Simulation summary

* hydrolysis of the Ta–O bond in the Ta2O5 cluster model TaO(OH)2-OTaO(OH)2 by H2O in aqueous solution, 1 further explicit water, in pure water, hydrolysis: PBE0-D3(BJ)/SMD//B3LYP-D4 (remark: this method missed its lab check; in ωB97M-V/SMD it lies below a neighboring minimum, so is no barrier from that side; includes the metal's uptake of water; the metal may hold too few waters; forms with a further bridge, which can be much lower, were left out) transition-state Gibbs energy with respect to the separated reactants (Ta–O scission, 25 °C) 15.0 kJ/mol
* the aqueous oxidation of the Ge-Ge bond of GeH2(GeH3)-GeH3 (a cluster model of germanium) by H2O2 with F⁻, 3 further explicit waters, etchant at 1 mol/L, its parts already together, one-step oxidation: ωB97M-V/C-PCM//B3LYP-D4 (remark: this method missed its lab check) activation Gibbs energy ΔG‡ with respect to separated reactants, 2 Ge–O bonds forming as Ge–Ge and O–O bonds break, with H transfer, 25 °C 161.2 kJ/mol